Calculated properties

formula & space group & case & theory & remark & result \\
\hline
rhombohedral ordered Sn0.75Ge0.25O & R3 & - & DFT-r2SCAN & - & maximum zone-centre vibrational frequency of the computational cell 493.6 1/cm; alloy formation enthalpy from the P213 parent compounds SnO and GeO -4.688 meV/atom \\
tetragonal TaAu3Zn2 & P4/mmm & fixed TaCu3Zn2 cell & DFT-PBEsol & - & mean density of states in a window of roughly ±0.2 eV centred on E_F 0.330 states/eV per atom; Drude plasma energy ħω_p averaged over directions 7.495 eV; ħω_p,ab 8.379 eV; intraband plasma frequency ω_p (E ∥ c) 5.301 eV; orientation-averaged ρλ product 8.563 10⁻¹⁶ Ω m²; resistivity–mean free path product in the basal plane 6.832 10⁻¹⁶ Ω m² \\
Nb2TiSiC4 & P3m1 & - & DFT-PBEsol & - & atomic volume 12.7 Å³ per atom \\
KMg2Cd2As3 & R-3m & - & PET-OMat-S (machine-learned potential) & - & elastic stiffness c44 16.90 GPa; Hill-averaged Poisson ratio 0.241; longitudinal wave speed c_L in a polycrystal 3.811 km s⁻¹; transverse sound velocity v_t of the polycrystalline aggregate 2.227 km s⁻¹; Debye temperature (elastic) 246.8 K \\
ScZnAlO4 & R3m & - & DFT (LDA) & - & calculated E_g (direct) 3.564 eV \\
trigonal CuAuAgIn2 & P3m1 & - & MACE-MPA-0 (machine-learned potential) & - & lowest ω_opt(Γ) (< 0 if imaginary) 44.17 1/cm \\
rhombohedral AsP3 & R3 & - & DFT-PBEsol & doubtful & mean clamped-ion dielectric constant 22.36; directionally averaged long-wavelength refractive index 4.729 \\
monoclinic ordered Sn0.875Ge0.125AsSe & P2 & under 2 GPa & HSE06+D3(BJ) & - & calculated E_gap 1.74 eV \\
cubic ScAgCuIn & F-43m & - & RPA@r2SCAN & - & E_f -0.31 eV per atom \\
TiVO4 & Pnc2 & - & DFT-PBEsol & - & Hill-averaged Poisson ratio 0.328; longitudinal wave speed c_L in a polycrystal 8.765 km s⁻¹; transverse sound velocity v_t of the polycrystalline aggregate 4.437 km s⁻¹; Debye temperature (elastic) 691.2 K \\
LuPtP & Amm2 & - & DFT-HSE06 & - & atomic volume 18.2 Å³ per atom \\
tetragonal In3BP4 & P-4m2 & - & PET-OMAD-S (machine-learned potential) & without LO-TO splitting & highest phonon wavenumber at q = 0 (without LO–TO splitting) 572 1/cm \\